Formula  Symmetry  System  Theory  Remark  Result
VCrP  Pnma  -  hybrid DFT (HSE06)  -  theoretical band gap 0.00 eV
SrCu2Al2(114) surface  I4/mmm  -  DFT (r2SCAN)  -  E_surf 1.09 J/m^2
Be2GaPN4(110) surface  I-42m  -  DFT (r2SCAN)  may be polar  E_surf 3.04 J/m^2
calcium tungstate (CaWO4)  I4_1/a  -  DFT (r2SCAN)  -  surface energy weighted by Wulff facet area fractions 0.67 J/m^2; fractional area of the dominant set of symmetry-equivalent faces on the Wulff polyhedron 39 %; equilibrium morphology flatness 1.17; elongation of the Wulff polyhedron 1; equilibrium morphology sphericity 0.94; formation energy ΔEf for a 5 nm crystallite -2.806 eV/atom
SbSeCl  P3m1  -  r2SCAN+D4  -  cell volume per atom 28.4 Å3/atom
PbZnF6  R-3  -  r2SCAN+rVV10  -  theoretical density 6.07 g/cm^3; energy above the convex hull of competing phases -22 meV atom⁻¹; cohesive energy Ec 3.58 eV/atom
ThPd5Cd2  Pbam  -  DFT (r2SCAN)  -  ΔHf -0.55 eV/atom
Pb6S5  C2/m  neutral missing sulfur atom (V_S)  r2SCAN+rVV10  -  vacancy-induced change in total magnetic moment 0.00 μB